When HF on Mo(110) bearing a (2×1) half layer of O at threefold sites (molecular adsorption, coverage 0.89 nm⁻²) is calculated with rev-vdW-DF2 (remark: at best metastable, as a reacted form is lower in r2SCAN+rVV10), the shortest adsorbate–surface F–Mo distance is 2.44 Å.

We ran rev-vdW-DF2 on the CH3F–MoSi2(110) adsorption system (tetragonal substrate, molybdenum/silicon surface termination) and found that its shortest F-Mo distance (adsorbate F, surface Mo) is 2.43 Å, its C–H bond length in the adsorbate is 1.10 Å and its C–F bond length in the adsorbate is 1.43 Å.